Task: estimate the PBEsol result for tetragonal Cs2Ga3 in I4/mmm.
Answer: modulus of rigidity (Hill average) 16.01 GPa, isotropic Young's modulus in the Voigt–Reuss–Hill (VRH) scheme 38.02 GPa, elastic stiffness constant C11 53.26 GPa, elastic stiffness constant C12 -1.45 GPa, elastic stiffness constant C13 13.24 GPa and elastic stiffness constant C33 28.03 GPa

Task: estimate the PET-OMat-S (machine-learned potential) result for rhombohedral AgCuNiSn in R-3m.
Answer: modulus of rigidity (Hill average) 28.89 GPa, isotropic Young's modulus in the Voigt–Reuss–Hill (VRH) scheme 79.94 GPa, elastic stiffness constant C11 175.6 GPa, elastic stiffness constant C12 93.78 GPa, elastic stiffness constant C13 74.98 GPa and elastic stiffness constant C33 191.4 GPa

Q: What does PET-OMAD-S (machine-learned potential) give for Sc8C2N2Se3S in C2/m?
A: The modulus of rigidity (Hill average) is 92.87 GPa, the isotropic Young's modulus in the Voigt–Reuss–Hill (VRH) scheme is 223.9 GPa, the largest normal-mode wavenumber at the simulation cell's Brillouin-zone center is 516.1 cm-1, the mixing energy relative to Sc4CNSe2 and Sc4CNS2 in the P2/m structure is 6.927 meV atom⁻¹, the ν (Hill average) is 0.205 and the longitudinal acoustic velocity (polycrystalline average) is 7.320 km s⁻¹.

Q: What does PBEsol give for orthorhombic CsRb2CdF5 in Immm?
A: The modulus of rigidity (Hill average) is 13.15 GPa, the isotropic Young's modulus in the Voigt–Reuss–Hill (VRH) scheme is 35.06 GPa, the largest normal-mode wavenumber at the simulation cell's Brillouin-zone center is 436.5 cm-1, the ν (Hill average) is 0.334, the longitudinal acoustic velocity (polycrystalline average) is 3.397 km s⁻¹ and the transverse elastic wave velocity in the polycrystal is 1.698 km s⁻¹.

Task: estimate the PET-OMAD-S (machine-learned potential) result for orthorhombic IrCu2Al4 in Cmmm.
Answer: modulus of rigidity (Hill average) 78.64 GPa, isotropic Young's modulus in the Voigt–Reuss–Hill (VRH) scheme 197.4 GPa and ν (Hill average) 0.255

Task: estimate the PET-OMAD-S (machine-learned potential) result for K4Cd2PbSn in Amm2.
Answer: modulus of rigidity (Hill average) 7.62 GPa, isotropic Young's modulus in the Voigt–Reuss–Hill (VRH) scheme 19.17 GPa, largest normal-mode wavenumber at the simulation cell's Brillouin-zone center 175.5 cm-1, ν (Hill average) 0.257, longitudinal acoustic velocity (polycrystalline average) 2.423 km s⁻¹ and transverse elastic wave velocity in the polycrystal 1.385 km s⁻¹

Task: estimate the PET-OMAD-S (machine-learned potential) result for tetragonal Ga4AlP4As in I-4m2.
Answer: modulus of rigidity (Hill average) 43.28 GPa, isotropic Young's modulus in the Voigt–Reuss–Hill (VRH) scheme 109.1 GPa, elastic stiffness constant C11 142.1 GPa, elastic stiffness constant C12 29.20 GPa, elastic stiffness constant C13 56.59 GPa and elastic stiffness constant C33 115.2 GPa

Task: estimate the PET-MAD-S 1.6 (machine-learned potential) result for hexagonal Rh3Cu in P-6m2.
Answer: modulus of rigidity (Hill average) 94.54 GPa, isotropic Young's modulus in the Voigt–Reuss–Hill (VRH) scheme 248.4 GPa, elastic stiffness constant C11 378.8 GPa, elastic stiffness constant C12 155.6 GPa, elastic stiffness constant C13 142.0 GPa and elastic stiffness constant C33 367.6 GPa

Task: estimate the PET-OMat-S (machine-learned potential) result for LaY2B6 in R-3m.
Answer: modulus of rigidity (Hill average) 101.0 GPa, isotropic Young's modulus in the Voigt–Reuss–Hill (VRH) scheme 241.9 GPa, largest normal-mode wavenumber at the simulation cell's Brillouin-zone center 638.4 cm-1, mixing energy relative to YB2 and LaB2 in the P6/mmm structure 47.28 meV atom⁻¹, ν (Hill average) 0.198 and longitudinal acoustic velocity (polycrystalline average) 6.976 km s⁻¹

Task: estimate the MEAM (force field) result for Ti6Ni7 in R-3m.
Answer: modulus of rigidity (Hill average) 62.95 GPa, isotropic Young's modulus in the Voigt–Reuss–Hill (VRH) scheme 164.8 GPa, elastic stiffness constant C11 247.0 GPa, elastic stiffness constant C12 104.8 GPa, elastic stiffness constant C13 89.77 GPa and elastic stiffness constant C33 231.0 GPa

Q: What does PET-OMAD-S (machine-learned potential) give for rhombohedral W2MoSi5C8 in R3m?
A: The modulus of rigidity (Hill average) is 90.82 GPa, the isotropic Young's modulus in the Voigt–Reuss–Hill (VRH) scheme is 239.4 GPa, the elastic stiffness constant C11 is 355.8 GPa, the elastic stiffness constant C12 is 135.9 GPa, the elastic stiffness constant C13 is 137.0 GPa and the elastic stiffness constant C33 is 455.5 GPa.

Q: What does SevenNet-0 (machine-learned potential) give for monoclinic Bi3SbO6 in Pc?
A: The modulus of rigidity (Hill average) is 22.86 GPa, the isotropic Young's modulus in the Voigt–Reuss–Hill (VRH) scheme is 56.63 GPa, the largest normal-mode wavenumber at the simulation cell's Brillouin-zone center is 522.4 cm-1, the ν (Hill average) is 0.238, the longitudinal acoustic velocity (polycrystalline average) is 2.840 km s⁻¹ and the transverse elastic wave velocity in the polycrystal is 1.664 km s⁻¹.

Q: What does MACE-MPA-0 (machine-learned potential) give for tetragonal MnFe2CoNi2 in P4/mmm?
A: The modulus of rigidity (Hill average) is 52.22 GPa, the isotropic Young's modulus in the Voigt–Reuss–Hill (VRH) scheme is 136.3 GPa, the elastic stiffness constant C11 is 209.0 GPa, the elastic stiffness constant C12 is 18.60 GPa, the elastic stiffness constant C13 is 133.6 GPa and the elastic stiffness constant C33 is 187.8 GPa.

Task: estimate the SevenNet-l3i5 (machine-learned potential) result for cubic Sc2ZnO4 in Fd-3m.
Answer: modulus of rigidity (Hill average) 67.59 GPa, isotropic Young's modulus in the Voigt–Reuss–Hill (VRH) scheme 175.4 GPa, elastic stiffness constant C11 214.4 GPa, elastic stiffness constant C12 109.0 GPa, elastic stiffness constant C44 79.87 GPa and ν (Hill average) 0.297

Q: What does HSE06 give for Sc4AlInN6 in Cmmm?
A: The modulus of rigidity (Hill average) is 155.5 GPa, the isotropic Young's modulus in the Voigt–Reuss–Hill (VRH) scheme is 375.9 GPa, the ν (Hill average) is 0.209, the longitudinal acoustic velocity (polycrystalline average) is 9.133 km s⁻¹, the transverse elastic wave velocity in the polycrystal is 5.540 km s⁻¹ and the Debye temperature from elastic constants is 817.5 K.

Q: What does MACE-MPA-0 (machine-learned potential) give for tetragonal AgZn2TlS4 in I-42m?
A: The modulus of rigidity (Hill average) is 19.28 GPa, the isotropic Young's modulus in the Voigt–Reuss–Hill (VRH) scheme is 51.81 GPa, the elastic stiffness constant C11 is 69.79 GPa, the elastic stiffness constant C12 is 46.71 GPa, the elastic stiffness constant C13 is 48.48 GPa and the elastic stiffness constant C33 is 71.26 GPa.

Task: estimate the EAM (force field) result for tetragonal Fe5Co4 in I4/mmm.
Answer: modulus of rigidity (Hill average) 69.67 GPa, isotropic Young's modulus in the Voigt–Reuss–Hill (VRH) scheme 185.8 GPa, elastic stiffness constant C11 222.6 GPa, elastic stiffness constant C12 168.5 GPa, elastic stiffness constant C13 167.2 GPa and elastic stiffness constant C33 220.6 GPa

Q: What does PET-OMat-S (machine-learned potential) give for tetragonal Cd2SnSiAs4 in I-4?
A: The modulus of rigidity (Hill average) is 25.02 GPa, the isotropic Young's modulus in the Voigt–Reuss–Hill (VRH) scheme is 64.44 GPa, the elastic stiffness constant C11 is 74.16 GPa, the elastic stiffness constant C12 is 38.58 GPa, the elastic stiffness constant C13 is 40.22 GPa and the elastic stiffness constant C33 is 68.98 GPa.

Q: What does MACE-MPA-0 (machine-learned potential) give for Ti3Te2Se2 in Pm?
A: The modulus of rigidity (Hill average) is 31.56 GPa, the isotropic Young's modulus in the Voigt–Reuss–Hill (VRH) scheme is 77.23 GPa and the ν (Hill average) is 0.224.

Q: What does MACE-MPA-0+D3(BJ) (machine-learned potential) give for Ba2SiO2S2 in P21/m?
A: The modulus of rigidity (Hill average) is 20.98 GPa, the isotropic Young's modulus in the Voigt–Reuss–Hill (VRH) scheme is 54.21 GPa, the ν (Hill average) is 0.292, the longitudinal acoustic velocity (polycrystalline average) is 4.074 km s⁻¹, the transverse elastic wave velocity in the polycrystal is 2.208 km s⁻¹ and the Debye temperature from elastic constants is 261.8 K.

Task: estimate the PET-MAD-S 1.6 (machine-learned potential) result for monoclinic Rb2TaF2Br4 in C2/m.
Answer: modulus of rigidity (Hill average) 6.58 GPa, isotropic Young's modulus in the Voigt–Reuss–Hill (VRH) scheme 16.40 GPa, ν (Hill average) 0.247, longitudinal acoustic velocity (polycrystalline average) 2.128 km s⁻¹, transverse elastic wave velocity in the polycrystal 1.234 km s⁻¹ and Debye temperature from elastic constants 130.8 K

Task: estimate the rVV10 result for Mg2Al2Se3Te2 in P-3m1.
Answer: modulus of rigidity (Hill average) 18.69 GPa, isotropic Young's modulus in the Voigt–Reuss–Hill (VRH) scheme 47.55 GPa, elastic stiffness constant C11 76.72 GPa, elastic stiffness constant C12 27.55 GPa and elastic stiffness constant C13 14.14 GPa

Q: What does MACE-MPA-0 (machine-learned potential) give for RhNi4Al5 in P4/mmm?
A: The modulus of rigidity (Hill average) is 78.19 GPa, the isotropic Young's modulus in the Voigt–Reuss–Hill (VRH) scheme is 204.4 GPa, the elastic stiffness constant C11 is 236.1 GPa, the elastic stiffness constant C12 is 148.3 GPa, the elastic stiffness constant C13 is 145.4 GPa and the elastic stiffness constant C33 is 239.4 GPa.

Q: What does PET-OMAD-S (machine-learned potential) give for tetragonal IrPtGe4 in I4_1/amd?
A: The modulus of rigidity (Hill average) is 18.88 GPa, the isotropic Young's modulus in the Voigt–Reuss–Hill (VRH) scheme is 54.01 GPa, the elastic stiffness constant C11 is 155.4 GPa, the elastic stiffness constant C12 is 116.1 GPa, the elastic stiffness constant C13 is 115.4 GPa and the elastic stiffness constant C33 is 156.5 GPa.